Simulation summary

At the r2SCAN+rVV10 level, a substitutional Cr impurity at the Cd site (Cr_Cd) in wurtz-stannite Ag2CdSiS4 (1 out of 4) shows a cell spin magnetic moment of 4 Bohr magnetons and a highest spin magnetic moment among all atomic sites of 3.347 Bohr magnetons. According to PBEsol, a substitutional Sn impurity at the As site (Sn_As) in monoclinic CaMgAsO4F (C2/c) (1 out of 4) has a cell spin magnetic moment of 1 Bohr magnetons and a highest spin magnetic moment among all atomic sites of 0.431 Bohr magnetons. According to mTASK, neutral interstitial Fr (Fr_i) in orthorhombic francium yttrium fluoride FrY2F7 (Cmmm) (30-atom host supercell) has a cell spin magnetic moment of 1 Bohr magnetons and a highest spin magnetic moment among all atomic sites of 0.186 Bohr magnetons. According to r²SCAN, N substituting for O in BeCdO2 (I-42d) (12.5% N) has a cell spin magnetic moment of 1 Bohr magnetons and a highest spin magnetic moment among all atomic sites of 0.541 Bohr magnetons. According to r2SCAN+D3(BJ)-ATM, a substitutional Mo impurity at the Si site (Mo_Si) in monoclinic Cu2SiS3 (1 out of 6) has a cell spin magnetic moment of 2 Bohr magnetons and a highest spin magnetic moment among all atomic sites of 1.180 Bohr magnetons. According to BEEF-vdW, a substitutional Hf impurity at the W site (Hf_W) in wolframite nickel tungsten oxide (1 out of 4) (remark: not the ground state) has a cell spin magnetic moment of 6 Bohr magnetons and a highest spin magnetic moment among all atomic sites of 1.402 Bohr magnetons. According to HSE06, AlFe9Si6 (C2/m) (far pair) (remark: doubtful) has a cell spin magnetic moment of 36.09 Bohr magnetons. At the r²SCAN level, a neutral F vacancy (3-fold site) in RbIO2F2 (Pca21) (24-atom cell) shows a cell spin magnetic moment of 1 Bohr magnetons and a highest spin magnetic moment among all atomic sites of 0.161 Bohr magnetons.